Formula, System, Method, Remark, Result
gas-phase reaction SeMe(tBu) → SeMe + tBu, -, PBE0-D3(BJ), -, "bond dissociation enthalpy (BDE) at 298 K 231.6 kJ/mol; entropy of reaction, ΔS_rxn (T = 298 K, P = 1 bar) 185 J/(mol K)"
gas-phase reaction Rh(CO)4 → Rh(CO)3 + CO, -, ωB97M-V//PBE0-D3(BJ), not checked against measurements, "bond dissociation enthalpy (BDE) at 298 K 80.3 kJ/mol; Δ_rG (298 K, 1 bar) 32 kJ/mol; Δ_rG (500 K, 1 bar) -2 kJ/mol; Δ_rG (700 K, 1 bar) -35 kJ/mol"
gas-phase reaction AlCl3(NH2Me) → AlCl3 + MeNH2, -, ωB97M(2)//PBE0-D3(BJ), this method missed its lab check, bond dissociation enthalpy (BDE) at 298 K 174.3 kJ/mol
gas-phase reaction SiI4 → SiI3 + I, -, ωB97M(2)//PBE0-D3(BJ), -, bond dissociation enthalpy (BDE) at 298 K 275.0 kJ/mol
gas-phase reaction GaCl2(dmp) → GaCl2 + dmp, dmp: 3-dimethylaminopropyl, ωB97M(2)//PBE0-D3(BJ), not checked against measurements, bond dissociation enthalpy (BDE) at 298 K 420.9 kJ/mol
the gas-phase reaction MoCl4(NH2) → MoCl4 + NH2, -, r2SCAN-D4//PBE0-D3(BJ), not checked against measurements, bond dissociation enthalpy (BDE) at 298 K 219.9 kJ/mol
gas-phase reaction NbMeCl4 → NbCl4 + Me, -, ωB97M-V//PBE0-D3(BJ), not checked against measurements, "bond dissociation enthalpy (BDE) at 298 K 155.5 kJ/mol; Δ_rG (298 K, 1 bar) 109 kJ/mol; Δ_rG (500 K, 1 bar) 76 kJ/mol; Δ_rG (700 K, 1 bar) 45 kJ/mol"
the gas-phase reaction Mo(C6H6)(CO)3 → Mo(C6H6)(CO)2 + CO, -, CCSD(T)//PBE0-D3(BJ), -, bond dissociation enthalpy (BDE) at 298 K 209.3 kJ/mol
gas-phase reaction HfCl3(O2CH) → HfCl3 + O2CH, -, PBE0-D3(BJ), not checked against measurements, "bond dissociation enthalpy (BDE) at 298 K 511.4 kJ/mol; entropy of reaction, ΔS_rxn (T = 298 K, P = 1 bar) 173 J/(mol K)"
gas-phase reaction Ti(NH2)3(NMe2) → Ti(NH2)2(NMe2) + NH2, -, PBE0-D3(BJ), not checked against measurements, "bond dissociation enthalpy (BDE) at 298 K 349.1 kJ/mol; entropy of reaction, ΔS_rxn (T = 298 K, P = 1 bar) 160 J/(mol K)"
gas-phase reaction Ir(dmap)3 → Ir(dmap)2 + dmap, dmap: 1-dimethylamino-2-propoxo, ωB97M-V//PBE0-D3(BJ), not checked against measurements; the functionals disagree widely, "bond dissociation enthalpy (BDE) at 298 K 236.2 kJ/mol; Δ_rG (298 K, 1 bar) 157 kJ/mol; Δ_rG (500 K, 1 bar) 104 kJ/mol; Δ_rG (700 K, 1 bar) 52 kJ/mol"
the gas-phase reaction ZnMe(iBu) → ZnMe + iBu, -, ωB97M(2)//PBE0-D3(BJ), the same calculation in ωB97M-V missed its lab check, bond dissociation enthalpy (BDE) at 298 K 300.1 kJ/mol